Computed values

According to PBE0, Ca$_{4}$In$_{8}$O$_{15}$N in P1, No. 1 has a calculated HOMO-LUMO gap of 2.697 eV and a highest spin moment of any atom of 0.703 μB.

At the SG4 level, rock-salt YN in Fm$\bar{3}$m, No. 225 shows a calculated HOMO-LUMO gap of 0.051 eV.

According to r2SCAN+D3(BJ)-ATM, a Sb dopant on a Se site in AgZn$_{2}$AlSe$_{4}$ in I$\bar{4}$2m, No. 121 (1 in 16) has a calculated HOMO-LUMO gap of 0.000 eV.

According to AM05, a Si dopant on a Sb site (site 1 of 3) in In$_{2}$Al$_{2}$PSb$_{3}$ in Pm, No. 6 (1 in 12) has a calculated HOMO-LUMO gap of 0.000 eV.

At the HSEsol level, Si substituting for Cu in 2H-YCuO2 in P63/mmc (12.5% Si) shows a calculated HOMO-LUMO gap of 0.770 eV, a net spin magnetic moment per cell of 1 μB and a highest spin moment of any atom of 0.098 μB.

At the TASK level, a Bi dopant on a Te site in MgY$_{2}$Te$_{4}$ in I4$_{1}$/amd, No. 141 (1 in 16) (remark: doubtful: a missing or small moment may come from starting with too little spin, or none) shows a calculated HOMO-LUMO gap of 0.000 eV.

At the HISS level, a P dopant on a S site (5-fold site) in RbAlS$_{2}$ in Ama2, No. 40 (1 in 16) shows a calculated HOMO-LUMO gap of 2.503 eV, a net spin magnetic moment per cell of 1 μB and a highest spin moment of any atom of 0.457 μB.

According to DFT-HSE06, NiSb$_{7}$Te$_{6}$ in P1, No. 1 (middle pair) has a calculated HOMO-LUMO gap of 0.000 eV.

At the DFT-r2SCAN level, a Sb dopant on a Se site in SrSeO$_{3}$ in Pnma, No. 62 (25% Sb) shows a calculated HOMO-LUMO gap of 0.000 eV.

At the DFT-PBEsol level, Ge substituting for Sn in antiperovskite Sr3SnO in Pm-3m (1 in 7) shows a calculated HOMO-LUMO gap of 0.000 eV.

According to DFT (LDA), a Ta dopant on a W site in WMoSTe$_{3}$ in Cm, No. 8 (1 in 4) has a calculated HOMO-LUMO gap of 0.000 eV.

According to DFT-HSE06, a Ge dopant on a S site in epsilon-In$_{2}$S$_{3}$ (1 in 18) (remark: doubtful) has a calculated HOMO-LUMO gap of 0.000 eV.

At the r2SCAN+D3(BJ) level, a Cd dopant on a Ga site (site 3 of 3) in Ga$_{3}$AlNAs$_{3}$ in Pmm2, No. 25 (1 in 12) shows a calculated HOMO-LUMO gap of 0.000 eV.

At the DFT (LDA) level, an As dopant on a Sb site in In$_{4}$P$_{3}$Sb in Amm2, No. 38 (1 in 4) shows a calculated HOMO-LUMO gap of 0.022 eV.

At the DD-RSH-CAM level, a Pt dopant on a Rh site in KRhO$_{2}$ in R$\bar{3}$m, No. 166 (1 in 7) shows a calculated HOMO-LUMO gap of 2.247 eV, a net spin magnetic moment per cell of 1 μB and a highest spin moment of any atom of 0.562 μB.

At the DFT-HSE06 level, a Si dopant on an Al site (site 3 of 5) in InAl$_{5}$As$_{2}$Sb$_{4}$ in P3m1, No. 156 (1 in 20) (remark: doubtful: a missing or small moment may come from starting with too little spin, or none) shows a calculated HOMO-LUMO gap of 0.000 eV, a net spin magnetic moment per cell of 0.000 μB and a highest spin moment of any atom of 0.000 μB.

According to N12, a neutral P vacancy (site 3 of 4) in In8P4As3Sb in P3m1 (48-atom cell) has a calculated HOMO-LUMO gap of 0.000 eV.

According to DFT-HSE06, In5Ga2PSb6 in Cm has a calculated HOMO-LUMO gap of 0.103 eV.

According to HSE03, a neutral Ba-site vacancy (site 1 of 2) in Ba$_{3}$SiO in Imma, No. 74 (30-atom cell) (remark: doubtful: the moment doesn't fit the electron count, so bands are partly filled on this k-mesh) has a calculated HOMO-LUMO gap of 0.000 eV, a net spin magnetic moment per cell of 1.25 μB and a highest spin moment of any atom of 0.392 μB.

According to DFT (LDA), an As dopant on an O site in tetragonal rutile SnO$_{2}$ (6.25% As) has a calculated HOMO-LUMO gap of 0.000 eV.

According to TPSSh, a N dopant on an O site (next to 1 Lu and 2 Ta) in LuTaO$_{4}$ in C2/m, No. 12 (1 in 24) has a calculated HOMO-LUMO gap of 1.886 eV, a net spin magnetic moment per cell of 1 μB and a highest spin moment of any atom of 0.528 μB.

According to DFT-PBEsol, Cl substituting for S in beta-HgS in F-43m (3.7% Cl) has a calculated HOMO-LUMO gap of 0.000 eV.

At the PBE0 level, a Pb dopant on a Sb site in Cs$_{3}$SbTe$_{3}$ in R3m, No. 160 (1 in 4) shows a calculated HOMO-LUMO gap of 1.470 eV, a net spin magnetic moment per cell of 1 μB and a highest spin moment of any atom of 0.156 μB.

According to HSE06+D3(BJ), a Ge dopant on an In site (site 3 of 8) in In$_{8}$Te$_{2}$Se$_{3}$S$_{3}$ in Pm, No. 6 (1 in 16) has a calculated HOMO-LUMO gap of 0.000 eV.